Ni15Al4Si in P4/mmm | r2SCAN meta-GGA | nearest neighbours (Ni–Ni) 2.44 Å | nearest neighbours (Ni–Si) 2.44 Å | nearest neighbours (Ni–Al) 2.48 Å
Am₂CeO₆Ta in P2₁/c | r²SCAN+U | nearest neighbours (Ta–O) 2.00 Å | nearest neighbours (Ce–O) 2.37 Å | nearest neighbours (Am–O) 2.44 Å